1. Ir$_{2}$In$_{2}$Al (C2/m, monoclinic): r2SCAN density of states within about 0.4 eV of the Fermi level 0.312 states/eV per atom, highest zone-centre vibration of the computed cell 428.6 cm⁻¹
2. VZr$_{2}$Se$_{5}$S (Cm, monoclinic): r2SCAN density of states within about 0.4 eV of the Fermi level 0.371 states/eV per atom, spin polarisation near the Fermi level 71.96 %, largest spin moment on one atom 1.395 μB